{"compound": "WOI4", "space_group": "I4/m", "method": "r²SCAN", "incompressibility [GPa]": 22}
{"compound": "Y₁₅Bi₄Mg₅AsSe₁₅", "space_group": "R3̄m", "method": "r2SCAN+rVV10", "G-modulus [GPa]": 36, "Young's modulus of elasticity [GPa]": 93}
{"compound": "LiNd₂O₃", "space_group": "Pmmn", "method": "r²SCAN", "formation energy [eV per atom]": -2.9}
{"compound": "CSe2", "space_group": "I-42d", "system": "temperature: 300", "method": "Boltzmann equation in the hybrid HSE06", "directionally averaged HSE06 κL at 300 K [W m-1 K-1]": 11.4, "smallest eigenvalue of κ_lat (HSE06, phonon BTE, T = 300 K) [W m-1 K-1]": 10.74, "κph anisotropy ratio (max/min, 300 K, HSE06-BTE)": 1.18, "mode-averaged relative phonon linewidth ⟨Γ/ω⟩ (HSE06 + BTE, 300 K) [%]": 0.69, "fractional contribution of the wave-like channel to κph at T = 300 K (BTE, HSE06 force constants) [%]": 0.77}
{"compound": "CaLu2O4", "space_group": "Pnma", "system": "(201) surface", "method": "r²SCAN", "remark": "may be polar", "γ_surf [J m-2]": 1.4}
{"compound": "Tl2SeO3", "space_group": "P-3m1", "method": "r2SCAN+rVV10", "remark": "with spin-orbit coupling", "energy above the convex hull of competing phases [meV per atom]": 51}
{"compound": "YSbTe", "space_group": "P4/nmm", "method": "r2SCAN+rVV10", "G-modulus [GPa]": 33, "Young's modulus of elasticity [GPa]": 84}
{"compound": "orthorhombic CaTiO₃", "method": "r²SCAN", "computed min. direct gap [eV]": 2.83, "lab value": "smallest direct gap 3.5 eV (orthorhombic perovskite, Gamma-Gamma, approximate)"}
{"compound": "NiGaO₂", "space_group": "P2₁/m", "method": "r²SCAN", "maximum local moment m_max [μ_B]": 0.91, "saturation magnetization [T]": 0.00, "magnetic energy difference ΔE = E_other − EFM (lowest-energy other order) [meV per magnetic atom]": -29}
{"compound": "FeW₂O₆", "space_group": "Immm", "system": "wavelength: 633, thickness: 10", "method": "r²SCAN", "color coordinate a*": 47, "CIELAB b*": 10, "C*ab": 48, "solar absorptance αs (flat surface) [%]": 46, "T_vis (daylight, 10 nm thick film) [%]": 89, "hyperbolic bandwidth [eV]": 0.00}
{"compound": "Sc₂TcCu", "space_group": "Pmma", "method": "r²SCAN", "average volume per atom [Å³ per atom]": 17}
{"compound": "NiAl₂O₄", "space_group": "Imma", "system": "(013) facet", "method": "r2SCAN+U", "γ_surf [J m-2]": 2.0}
{"compound": "PbNb₂O₆", "space_group": "P3̄1m", "system": "(0001) facet", "method": "r²SCAN", "valence band maximum below the vacuum level [eV]": 5.6}
{"compound": "Hg2Ni3SbO8", "space_group": "P43212", "method": "r2SCAN+U", "G-modulus [GPa]": 39, "Young's modulus of elasticity [GPa]": 107}
{"compound": "La₆IrO₁₂", "space_group": "R3̄", "method": "r²SCAN", "thermal-conductivity-weighted median phonon mean free path at 300 K from r2SCAN BTE calculations [nm]": 37.8, "4-phonon to total scattering rate ratio for heat-carrying modes (phonon BTE, r2SCAN, 300 K) [%]": 4.8}
{"compound": "RaThHg₂Pb₂", "space_group": "P6̄m2", "method": "PBEsol with the coupling to phonons", "Sommerfeld constant γ [mJ/(mol K²)]": 2.15}
{"compound": "LiAuGa₂Te₄", "space_group": "P4̄m2", "method": "r2SCAN+rVV10", "calculated density [g/cm³]": 6.02, "energy above the convex hull of competing phases [meV per atom]": 48, "atomisation energy per atom [eV per atom]": 3.13}
{"compound": "Na₂Hf₃O₆(O₂)", "space_group": "P2₁/m", "method": "r2SCAN0", "computed VBM–CBM gap [eV]": 5.8}
{"compound": "BiInO₃", "space_group": "Pna2₁", "system": "gap: HSE06, wavelength: 589, thickness: 500", "method": "r2SCAN with independent particles and HSE06's gap, at 589 nm", "refractive index n at 589 nm (below the direct band gap)": 2.34, "refractive-index anisotropy Δn at 589 nm (when below the direct energy gap)": 0.074}
{"compound": "Cu2ZnSiTeS3", "space_group": "Cm", "method": "perturbation theory (r2SCAN)", "electronic relative permittivity εel provided to AMSET": 7.7}
{"compound": "HfTi₃TaN₅", "space_group": "Imm2", "method": "r²SCAN", "incompressibility [GPa]": 296}
{"compound": "PdBi₂", "space_group": "I4/mmm", "method": "r2SCAN+rVV10", "formation energy [eV per atom]": -0.2}
{"compound": "BaRe₂O₈", "space_group": "I4̄", "method": "r2SCAN, of the electrons alone, at long wavelengths", "refractive index anisotropy (Δn)": 0.034, "optical refractive index": 1.659}
{"compound": "WOs₃B₈", "space_group": "P6₃/mmc", "method": "r²SCAN", "average volume per atom [Å³ per atom]": 9}
{"compound": "CaTmS2", "space_group": "Fd-3m", "method": "r²SCAN", "formation energy [eV per atom]": -2.3}
{"compound": "Zr₂Os₃Sb₂", "space_group": "R3m", "method": "r²SCAN", "incompressibility [GPa]": 197}
{"compound": "InGa3S4", "space_group": "P3m1", "method": "r2SCAN+rVV10", "calculated density [g/cm³]": 4.13, "energy above the convex hull of competing phases [meV per atom]": 28, "atomisation energy per atom [eV per atom]": 3.74}
{"compound": "RuWO₄", "space_group": "P2₁2₁2", "method": "r2SCAN+U", "average volume per atom [Å³ per atom]": 10}
{"compound": "Ag2Ni3Mn3FePd(PO4)6", "space_group": "C2", "system": "temperature: 300", "method": "Boltzmann equation in r2SCAN+U", "remark": "without scattering by spins", "average lattice thermal conductivity at 300 K (r2SCAN+U) [W m-1 K-1]": 1.44, "minimum over directions of the lattice thermal conductivity κl at 300 K from Boltzmann transport using r2SCAN with a Hubbard U correction [W m-1 K-1]": 1.19, "κL,max/κL,min at 300 K from the r²SCAN+U phonon BTE": 1.38}
{"compound": "cubic pyrochlore Y₂Ge₂O₇", "method": "r²SCAN", "magnetization M [μ_B/atom]": 0.0}
{"compound": "MoSeS", "space_group": "P3̄m1", "method": "r2SCAN+rVV10", "G-modulus [GPa]": 37, "Young's modulus of elasticity [GPa]": 91}
{"compound": "ZnIrSbS₂", "space_group": "Pca2₁", "method": "G0W0 with the Wannier-Mott model (from r2SCAN)", "remark": "with the binding by the Wannier-Mott model", "lowest direct exciton energy (G0W0+BSE) [eV]": 2.28}